First-principles data

Task: estimate the DFT (r2SCAN) result for Fe2Al in I4/mmm.
Answer: perceptual lightness L* 77, CIE a* -1, b* 3 and metric chroma C*ab 3